crystal; symmetry; case; theory; remark; result
Mg2Hg4MnZnTe8; I-42m; -; r²SCAN+rVV10; doubtful: it includes the strain energy of another functional's geometry; formation energy referenced to the P-4m2 phases of MgHg2ZnTe4 and MgHg2MnTe4 -1.688 meV per atom
Cd2HgTe3; P-4m2; -; M06-HF; -; "calculated largest energy gap near the Fermi level 5.546 eV; calculated ε(lowest unoccupied) − ε(highest occupied) 5.546 eV"
BaRuV2O8(10-10); P-3m1; 9.5 Å film; PBEsol; -; "electronic DOS in a window of about ±0.2 eV centered on the Fermi energy 0.325 states/eV per atom; near-EF spin polarization 89.55 %; max. atomic spin moment ms 0.576 Bohr magnetons"
TaCuGaAl; Pmmm; neutral Ga antisite on the Cu site, 32-atom cell, from the pure elements; PET-OMat-S (machine-learned potential); -; E_f 0.39 eV
TaMo3; P4/mmm; neutral Mo vacancy (site 3 of 4), 32-atom cell; PBEsol; -; electronic DOS in a window of about ±0.4 eV centered on the Fermi energy 0.682 states/eV per atom
alpha-uranium oxytetrafluoride; -; H substituting for F (site 3 of 3), 1 in 24; r2SCAN; -; "calculated largest energy gap near the Fermi level 1.609 eV; calculated ε(lowest unoccupied) − ε(highest occupied) 1.609 eV"
HfTa2MoC4; C2/m; (010) surface, 6.3 Å film; r2SCAN; -; electronic DOS in a window of about ±0.2 eV centered on the Fermi energy 0.362 states/eV per atom
LiFeHf2O6; R3; -; r2SCAN; -; "Hill shear modulus 67.66 GPa; modulus of elasticity (Hill average) 175.8 GPa; elastic stiffness constant C11 271.8 GPa; elastic stiffness constant C12 122.5 GPa; elastic stiffness constant C13 76.85 GPa; elastic stiffness constant C33 229.2 GPa"
SrPdO3; Cmcm; -; LDA; -; frequency of the highest optical mode at Γ in the computed cell 617.1 1/cm
Rb2ScAgF6; R-3; Cd substituting for Sc, 1 in 4; PBEsol; -; "net magnetic moment of the simulation cell (spin only) 0.996 Bohr magnetons; max. atomic spin moment ms 0.207 Bohr magnetons"
sigma-nickel pyrophosphate(0 1 0); -; 4.9 Å film; HSE06; not the ground state; ionization energy 8.22 eV
In2S2Se; -; sheet; PBEsol; -; ionization energy 6.54 eV
In2AlPAs2; P3m1; neutral P monovacancy (next to 3 Al and 1 In), 48-atom cell; r2SCAN; doubtful: the moment doesn't fit the electron count, so bands are partly filled on this k-mesh; "net magnetic moment of the simulation cell (spin only) 0.778 Bohr magnetons; max. atomic spin moment ms 0.071 Bohr magnetons"
CuRhF6; R-3; Bi substituting for Rh, 1 in 4; TASK; -; "net magnetic moment of the simulation cell (spin only) 8 Bohr magnetons; max. atomic spin moment ms 0.932 Bohr magnetons"
MgCdS2; Cm; -; PBEsol; -; calculated band gap 2.00 eV
Fr2NaRhF6; Fm-3m; Cl substituting for F, 1 in 18; HISS; -; "calculated largest energy gap near the Fermi level 4.990 eV; calculated ε(lowest unoccupied) − ε(highest occupied) 4.990 eV"